Q: What does DFT-PBEsol give for Li₂Na₂TeSe in R3m?
A: The lattice constant a is 4.723 Å, the lattice constant c is 23.06 Å, the density is 2.980 g/cm³, the mean distance to the nearest neighbour is 2.818 Å and the shortest distance between two atoms is 2.743 Å.

Q: What does DFT-PBE give for the (101̄0) surface of Hf₃CN₂ in P3̄m1 (d_slab = 11.2 Å)?
A: The surface energy is 2.66 J/m².

Task: estimate the DFT (LDA) result for bismuth on the selenium site (Bi_{Se}) (site 1 of 2) in Pb₄SSe₃ in R3̄m (1 out of 12).
Answer: calculated gap between filled and empty levels 0.000 eV

Task: estimate the DFT-PBEsol result for the (112̄0) surface of O3-potassium chromium disulfide (d_slab = 3.6 Å).
Answer: work function 3.27 eV

Task: estimate the DFT-HSE06 result for a neutral silicon-on-ruthenium antisite (Si_{Ru}) in FeSi-type ruthenium monosilicide (simulation box of 32 atoms).
Answer: largest spin moment on one atom 0.308 μB

Task: estimate the MACE-MPA-0 (machine-learned potential) result for the neutral cadmium vacancy (V_{Cd}) (site 2 of 5) in Cd₅STe₄ in Cm (30-atom cell, chemical potentials of the pure elements).
Answer: defect formation energy 1.71 eV

Task: estimate the PBE+D3(BJ) result for a 2D sheet of WNbTe₄ in Cm (layer count 2).
Answer: mean distance to the nearest neighbour 2.728 Å, height between the outermost atoms 10.54 Å and mean spacing of the layers 6.711 Å

Task: estimate the PBE+D3(BJ) result for a 2D sheet of Sn₂VS₂Se₄ in C2/m (layer count 2) (remark: doubtful: the cells may differ in a second way, such as a distortion that only some of them made, so their differences needn't come from the stated change).
Answer: density of states within about 0.2 eV of the Fermi level 0.420 states/eV per atom, spin polarisation near the Fermi level 61.27 % and largest spin moment on one atom 1.025 μB

Task: estimate the PET-OMAD-S+D3(BJ) (machine-learned potential) result for the (100) surface of Ga₅As₃Sb₂ in C2 (d_slab = 18.8 Å).
Answer: surface energy 1.10 J/m²

Q: What does revPBE give for vanadium on the tantalum site in CuTaS₂ in P6₃mc (1 out of 8) (remark: doubtful: it includes the strain energy of another functional's geometry)?
A: The substitution energy is 0.31 eV.

Task: estimate the MACE-MPA-0 (machine-learned potential) result for In₃Ag₂Au₃Pd₄ in Imm2.
Answer: volume 17.7 Å³ per atom

Q: What does GFN1-xTB (tight binding) give for Ga₄AsP₃ in P4̄3m?
A: The volume is 22.8 Å³ per atom.